Mo2SmSbO9 (C2/c, No. 15) / r²SCAN / 5d orbital population per Sm atom (occupied states): 1.1 / band center ε_5d − E_VBM of occupied Sm states: -3.39 eV / 4d orbital population per Mo atom (occupied states): 3.4 / band center ε_4d − E_VBM of occupied Mo states: -4.24 eV / 5s orbital population per Sb atom (occupied states): 1.5 / band center ε_5s − E_VBM of occupied Sb states: -5.63 eV